Simulation summary

With LAK on r2SCAN geometries, we obtain for an H atom (neighbours Ga at 1.55 Å (which has 3 O); nearest O at 2.49 and 2.52 Å) at an O vacancy with one H 3.9 Å away (charge -1; as H on metal; the missing O was bonded to 2 Ga and 1 Zn; the metals nearest to the vacant site are Zn at 1.2 Å, Ga at 1.8 Å, Ga at 2.2 Å, Zn at 3.1 Å and Zn at 3.6 Å) in amorphous In-Ga-Zn-O (In:Ga:Zn = 1:3:2) (remark: such values missed their lab check, which had only other elements; a learned potential made the glass; metals trap two of the electrons, and in HSE06 such forms are almost never as stable as charge +1; includes a lasting rearrangement of the glass) a ²H QCC (C_Q) of 0.080 MHz and a quadrupole asymmetry parameter η of 0.09.
With r²SCAN, we obtain for an H atom (of a hydroxyl; nearest O at 1.000 and 1.59 Å; its O has Ga at 2.08 Å (which has 5 O), Ga at 2.13 Å (5 O), In at 2.20 Å (6 O)) at interstitial H (charge +1; as a hydroxyl; nearest metals In at 2.5 Å, In at 2.5 Å, In at 2.7 Å, Ga at 2.7 Å and Ga at 2.7 Å) in amorphous In-Ga-O with In:Ga = 1:2 (remark: such values missed their lab check, which had only other elements; a learned potential made the glass) a ²H QCC (C_Q) of 0.188 MHz and a quadrupole asymmetry parameter η of 0.06.